{"compound": "ordered Sn₀.₃₇₅Ge₀.₆₂₅", "space_group": "P4̄m2", "system": "-1.5% biaxial strain parallel to (110)", "method": "HISS", "energy relative to the unstrained cell [meV/atom]": 4.665, "mean in-plane stress, positive in tension [GPa]": -1.906}
{"compound": "La2C2P4ClF", "space_group": "Pm", "method": "r²SCAN+SOC", "energy of formation [eV per atom]": -0.96}
{"compound": "In₃SbSe₂", "space_group": "Immm", "system": "external pressure of 0.5 GPa", "method": "MS0", "volume [Å³ per atom]": 25.7}
{"compound": "zirconium molybdenum sulfide (ZrMoS₄)", "space_group": "Pm", "system": "+3% biaxial strain parallel to (001)", "method": "HSE06+D3(BJ)", "remark": "without LO-TO splitting", "top optical phonon [cm⁻¹]": 408}
{"compound": "Nb-Ti-Mo compound Nb₂TiMo₄", "space_group": "R3m", "method": "SevenNet-l3i5 (machine-learned potential)", "lowest optical phonon at the zone centre (negative if imaginary) [cm⁻¹]": 105.7}
{"compound": "lithium scandium telluride (LiScTe₂)", "space_group": "R3̄m", "method": "PBEsol", "bulk modulus [GPa]": 39}
{"compound": "Nb2TiSiC4", "space_group": "P3m1", "method": "r2SCAN", "lowest optical phonon at the zone centre (negative if imaginary) [cm⁻¹]": 81.84}
{"compound": "CsZnSb", "space_group": "R3m", "method": "TASK", "hole mass (harmonic mean over directions) [m_e]": 0.144}
{"compound": "TaNiCuAl", "space_group": "F-43m", "method": "r2SCAN", "density [g/cm³]": 10.21, "mean distance to the nearest neighbour [Å]": 2.594, "lattice constant a [Å]": 5.990, "mean distance from the Ta site to its 8 nearest neighbours [Å]": 2.594}
{"compound": "Al₄AsSe₃", "space_group": "I4/mmm", "method": "HSE06", "energy of formation [eV per atom]": -0.47}
{"compound": "Pd-Pt-Ag-Ga compound PdPtAgGa", "space_group": "I4/mmm", "method": "AM05", "remark": "doubtful: it includes the strain energy of another functional's geometry", "energy of mixing from Pt2AgGa and Pd2AgGa in the P4/mmm structure [meV/atom]": -10.75}
{"compound": "nickel aluminum sulfide (NiAl₂S₄)", "space_group": "C2/m", "system": "at the lattice parameters of NiGa₂S₄", "method": "rVV10", "net moment [μB per atom]": 0.00}